Computed values

According to HSE06 (relaxed in HSE06), the O-site F dopant in low-density a-InGaZnO4 (5.53 g/cc) (at an O site with original bond lengths of 1.81 and 1.90 Å (Ga–O) and 2.14 Å (In–O), EF at the CBM, relative to ½F2 and ½O2) (remark: a learned potential made the glass; not checked against measurements; one site in one model; includes a lasting rearrangement of the glass) has a formation energy (charge -1) of 0.45 eV.

At the RPBE//rev-vdW-DF2 level, the Rh(PF3)3/Rh(111) adsorption system (remark: the same calculation in rev-vdW-DF2 missed its lab check; a bond is so stretched that an adsorbate may be little more than its pieces; some starts fell apart, so it may be short-lived) shows a formation energy (against Rh(s), HF(g), PH3(g) and H2(g)) of -4.77 eV.

At the r2SCAN+rVV10//rev-vdW-DF2 level, BCl2 adsorbed on Ru(0001) with an B precoverage of 23.6 nm⁻² (surface cell area 1.02 nm²) (remark: the same calculation in rev-vdW-DF2 missed its lab check on clean surfaces; the layer has a lower arrangement that the search missed; the search may have missed a lower arrangement of the layer) shows a formation energy (against HCl(g), BH3(g) and H2(g)) of -3.08 eV.

According to rev-vdW-DF2, Ir(CF3C(O)CC(CF3)O) adsorbed on Ir(111) (remark: this method missed its lab check) has a formation energy (against Ir(s), H2O(g), CH4(g), HF(g) and H2(g)) of 10.43 eV.

At the rev-vdW-DF2 level, adsorbed Ni(CH3N(CH3)CH2CHN(CH3)CH3)Cl2 on the silicon-terminated (111) surface of NiSi2 (remark: this method missed its lab check; some starts fell apart, so it may be short-lived) shows a formation energy (against Ni(s), CH4(g), NH3(g), HCl(g) and H2(g)) of 4.50 eV.

At the rev-vdW-DF2 level, CH on the Co/Si-terminated CoSi(100) surface at an initial Si adatom coverage of 12.8 nm⁻² (surface cell area 1.17 nm²) (remark: this method missed its lab check on clean surfaces) shows a formation energy (against CH4(g) and H2(g)) of 1.60 eV and a change in adsorption energy from the clean surface (positive if weaker) of 0.34 eV.

At the optB88-vdW//rev-vdW-DF2 level, the cyclo-CH(O)CHCHCHCH adsorption structure on Mo(110) (remark: the same calculation in rev-vdW-DF2 missed its lab check) shows a formation energy (against H2O(g), CH4(g) and H2(g)) of 3.36 eV.

According to r2SCAN+rVV10//rev-vdW-DF2, CH3CH2CH2CH2/TiN(100) with mixed N/Ti termination (remark: the same calculation in rev-vdW-DF2 missed its lab check) has a formation energy (against CH4(g) and H2(g)) of 2.42 eV.

At the rev-vdW-DF2 level, Cp adsorbed on Si-terminated MnP-type RhSi(011) (axes b < a < c) (remark: this method missed its lab check) shows a formation energy (against CH4(g) and H2(g)) of 5.00 eV.

According to DD-PBE0, H_i in a-In-Ga-Zn-O (In:Ga:Zn = 2:2:1) (mean over sites, Fermi level at the conduction band minimum, against ½H2) (remark: a learned potential made the glass; not checked against measurements; some of its traps are shallow in r2SCAN, and may ionise in a larger cell) has a formation energy (charge -1) of 0.23 eV.

According to HSE06, O at an interstitial site in amorphous Ga-Zn oxide (Ga:Zn = 1:1 at. ratio) (Fermi energy at the conduction band edge, ½O2 reference, site relaxing to an O–O peroxide dimer in the 0 charge state, with Ga at 1.88 Å and Zn at 1.99 Å on one end, two Zn at 1.98 and 1.98 Å on the other) (remark: a learned potential made the glass; not checked against measurements, and a related check on crystals missed; one site in one model) has a formation energy (charge 0) of 1.01 eV and a formation energy (charge -2) of -0.97 eV.

According to DD-PBE0, the O-site F dopant in amorphous InGaZnO (In/Ga/Zn = 3/2/1) (where the host O had bonds of 2.00 Å to Ga and 2.15, 2.17 and 2.23 Å to In, Fermi level at the bottom of the conduction band, with respect to 1/2 F2 and 1/2 O2) (remark: a learned potential made the glass; not checked against measurements; one site in one model) has a formation energy (charge +1) of -0.83 eV.

According to rev-vdW-DF2, Ti(N(CH3)2)Cp adsorbed on Al-terminated γ-TiAl(110) (remark: this method missed its lab check) has a formation energy (against Ti(s), CH4(g), NH3(g) and H2(g)) of 4.58 eV.

According to optB88-vdW//rev-vdW-DF2, Ni(CH2CHCH2)Cp adsorbed on Ni/Si-terminated NiSi(111) precovered with 2.6 Si per nm² (1.16 nm² cell) (remark: the same calculation in rev-vdW-DF2 missed its lab check on clean surfaces) has a formation energy (against Ni(CH2CHCH2)Cp(g)) of -1.80 eV and a change in adsorption energy from the clean surface (positive if weaker) of 0.24 eV.

According to rev-vdW-DF2, Co(PF3)3 on Si-terminated CoSi2(111) (remark: this method missed its lab check) has a formation energy (against Co(s), HF(g), PH3(g) and H2(g)) of -6.87 eV.

At the rev-vdW-DF2 level, SiH3SiH2 adsorbed on the Si-terminated (112) surface of tetragonal MoSi2 precovered with Si at 16.9 nm⁻² (surface cell area 1.24 nm²) (remark: this method missed its lab check on clean surfaces; the surface itself rearranges; the layer rearranges into a lower form than its reference; the layer has a lower arrangement that the search missed) shows a formation energy (against SiH4(g) and H2(g)) of -0.97 eV and a change in adsorption energy from the clean surface (positive if weaker) of -0.06 eV.